Simulation summary

SiHMe3 adsorbed on a free monolayer of WS2, coverage 0.72 per nm², intact | r2SCAN+rVV10 | net Bader charge on the adsorbate -0.01 e | vacuum level shift on adsorption 0.12 eV
hydroxylated anatase TiO2(001), OH_t density = 4.7 nm⁻² (t = terminal), reaction OH* + MeSO3H → O3SMe* + H2O (surface group's replacement), 1.28 nm² cell | RPBE//r2SCAN+rVV10 (remark: not checked against measurements) | adsorption energy before reaction (negative if bound) -0.38 eV | reaction energy (from the separated reactants to the separated products) 0.26 eV | reaction energy (from the separated reactants to the adsorbed products, before desorption) 0.18 eV | desorption energy of the gaseous product 0.08 eV
amorphous indium zinc oxide with an atomic In:Zn ratio of 1:5, O atom (bonded to 1 In and 3 Zn; 3.37 Å from the defect) at interstitial H (charge -1; as a hydroxyl; nearest metals Zn at 2.5 Å, Zn at 2.5 Å, Zn at 2.5 Å, Zn at 2.6 Å and Zn at 3.1 Å) | LAK on r2SCAN geometries (remark: such values missed their lab check; a learned potential made the glass; it may ionize in a larger cell; metals trap two of the electrons, and in HSE06 such forms are almost never as stable as charge +1) | quadrupole coupling C_Q of ¹⁷O -2.55 MHz
selenium-doped c-BN (F-43m) (Se on 3.12% of N sites, 2.7×10²¹ Se atoms per cm³), periodic array of neutral dopants, at the undoped r2SCAN lattice, no spin-orbit coupling | TASK on r2SCAN geometries (remark: the same calculation in HSE06 missed its lab check) | calculated change in the band gap on doping (between the host-like band edges) -0.444 eV
H interstitial diffusion within the plane of the Σ3 (112)[1-10] symmetric tilt GB in CsCl-type RuAl | r²SCAN (remark: not checked against measurements) | segregation energy from the same defect in bulk RuAl (negative if bound) -0.28 eV
interfacial As-vacancy–2H complex at the Al2O3/GaAs(001) interface with Ga termination, 1.7 Å into the GaAs from interface 1, the upper cation-terminated (001) face of GaAs against Al2O3 | HSE06 (remark: one site in one model; the defect moves or rebonds away from this site; includes a wider rearrangement of the stack; a lower state of another sort isn't counted; not checked against measurements) | binding energy (positive if bound) relative to 2 separate atoms of interstitial H 8.1 Å into the GaAs (Fermi level at the VBM of GaAs) 2.23 eV | binding energy (positive if bound) relative to 2 separate atoms of interstitial H 8.1 Å into the GaAs (Fermi level at mid-gap of GaAs) 3.97 eV
amorphous indium gallium oxide with an atomic In:Ga ratio of 1:1, O atom (bonded to 1 In and 2 Ga; 2.31 Å from the defect) at an O vacancy (charge 0; the missing O was bonded to 2 In and 2 Ga; nearest metals Ga at 1.3 Å, In at 1.9 Å, In at 2.2 Å, Ga at 2.6 Å and Ga at 3.6 Å) | HSE06 on r2SCAN geometries (remark: such values missed their lab check; a learned potential made the glass) | quadrupole coupling C_Q of ¹⁷O 5.62 MHz
hafnium zirconium oxide HfZrO4 (Pc, monoclinic), vacancy–W defect pair (v_Zr–W_Hf), polar orthorhombic phase, Hf and Zr in alternate (001) planes, charge -1, spin 1/2, about C1 symmetry, nucleus: Zr with 7 O at 2.00 to 2.29 Å, 2.13 Å from the atom with the most spin | r2SCAN on HSE06 geometries (remark: this charge is never the stable one; the isotropic part lacks core polarization; in a test radical the isotropic part was over 25% off the all-electron value) | axial ⁹¹Zr hyperfine coupling b (A∥ = a + 2b) -1.34 MHz
molybdenum nitride MoN (Pnma, orthorhombic), magnesium impurity atoms dissolved, rich limits set by the pure elements or spontaneous vacancies, ignoring other compounds | RPBE on r2SCAN geometries (remark: the same calculation in r2SCAN missed its lab check; the perfect host can distort, which makes this less sure; this route is in doubt) | equilibrium activation energy of diffusion by Mo vacancies, from its most stable site (Mo-rich) 3.04 eV | equilibrium activation energy of diffusion by Mo vacancies, from its most stable site (N-rich) 2.60 eV
isolated Zn adatom at a close-packed step edge of Au(100) | r2SCAN+rVV10 (remark: this method missed its lab check on barriers) | hopping barrier on the upper terrace 0.718 eV | hopping barrier along the step's foot 0.531 eV | Ehrlich-Schwoebel barrier by a hop (descent saddle less terrace saddle) 0.128 eV | barrier for descending the step by exchange, from its upper edge 0.483 eV | Ehrlich-Schwoebel barrier by exchange (descent saddle less terrace saddle) -0.199 eV
LiNbO3 (R3c), (10-10) surface, LiNbO3-type structure, 13.3 Å slab, relaxed in the 1×1 cell, cut between atomic planes 1.13 Å apart, with O outermost on both sides, on one of the slab's two faces, for the outermost O atom | r²SCAN (remark: a lower magnetic state may have been missed; a lower structure may be missing; may depend on the slab's thickness) | shortest O-Nb distance (the lower of its 2 distinct values) 1.763 Å | shortest O-Nb distance (the higher of its 2 distinct values) 1.764 Å
interstitial O near the interface of Si2N2O on Si(001), 0.3 Å into the Si from interface 2, bonded to 2 Si at charge 0, bonded to 2 Si at charge -2, Fermi level at the VBM of Si, against O2 molecules | HSE06 (remark: one site in one model; not checked against measurements) | formation energy (charge 0) -3.39 eV
T-phase (P4mm) PbTiO3 (001) layer between two grounded Rh (001) contacts, 16 cation planes thick, ending in TiO2 below and PbO above, fcc Rh strained to fit the film, abrupt single-domain model, polarized away from the top interface | HSE06 band edges on the r2SCAN+rVV10 line-up (remark: this method missed its lab check; carriers spilled into the film in r2SCAN+rVV10, so barriers and fields reflect a pinned band edge, not the interface) | electron barrier (interface that the polarization points away from) 1.39 eV | electron barrier (interface that the polarization points toward) 0.07 eV | hole barrier (interface that the polarization points away from) 1.48 eV | hole barrier (interface that the polarization points toward) 2.80 eV
Mn substituting for Mo at the coincidence interface of tetragonal MoSi2(110) with Si-terminated 3C-SiC(111), substituting on the most compressed Mo site, one solute atom per 0.71 nm², matched at 4:9 surface cells, rotated by 0.1°, SiC strained by -2% and -2.3% | r²SCAN (remark: not checked against measurements; an idealized interface, with no sites tried inside the SiC) | segregation energy from a substitutional site in bulk MoSi2 (negative if bound) -0.42 eV
Mg3CdTe4 (P-43m), As on Te's site, an ordered alloy, with the pure elements as reservoirs | r2SCAN+rVV10 with HSE06 band edges (remark: not checked against measurements) | formation energy with Fermi level in mid gap 1.44 eV | most stable charge with Fermi level in mid gap -1 e
entrance-channel complex of the gas-phase Hf(CH3O)4 + CH3CH2OH → Hf(CH3CH2O)(CH3O)3 + CH3OH protolysis, singlet | ωB97X-D3(BJ) | entropy at 298 K and 1 bar relative to the separated reactants -166.2 J/(mol K) | total Hirshfeld charge on the first reactant's atoms -0.19 e